Computed values

aluminum (Fm-3m), Al-site Cu impurity at the edge dislocation (b = 1/2⟨110⟩), b = 1/2⟨110⟩, line direction ⟨112⟩, slip plane (111), defect spacing of 9.8 Å along the line
functional: DFT-PBEsol
dNN(Cu) in the bulk: 2.79 Å
Löwdin atomic charge on Cu (bulk): 0.82 e

Be and Si co-doped wurtzite GaN (12.5% and 12.5% of cation sites, respectively), unstressed single-domain crystal, disorder represented by a single Ga36Be6Si6N48 quasirandom cell
functional: DFT-r2SCAN
remark: not checked against measurements
C11: 376 GPa
C12: 128 GPa
C13: 94 GPa
C33: 392 GPa
C44: 105 GPa

bixbyite indium(III) oxide (Ia-3), migration of the aluminum interstitial, path: the lowest for long-range travel, charge +3
functional: DFT-r2SCAN
remark: not checked against measurements
activation energy for migration under hydrostatic strain, volume change -1.5%: 1.563 eV
activation energy for migration under hydrostatic strain, volume change +1.5%: 1.672 eV
Em at -2% biaxial (001) in-plane strain, most favourable orientation: 1.515 eV
Em at +2% biaxial (001) in-plane strain, most favourable orientation: 1.581 eV
migration energy at -1% strain under uniaxial stress along [110], most favorable orientation: 1.555 eV
migration energy at +1% strain under uniaxial stress along [110], most favorable orientation: 1.608 eV

germanium, oxygen–vacancy complex (O_i–V_Ge), at the measured lattice, charge -1, spin 1/2, about Cs symmetry, nucleus: O with 2 Ge at 1.84 Å, part of the defect, 2.89 Å from the atom with the most spin
functional: PBEsol on HSE06 geometries
remark: probably depends on the cell's size; sensitive to the k-mesh; rough, as it's sensitive to the k-mesh
¹⁷O isotropic hyperfine coupling constant: -13.6 MHz
¹⁷O dipolar hyperfine coupling T (A∥ = a_iso + 2T): -1.83 MHz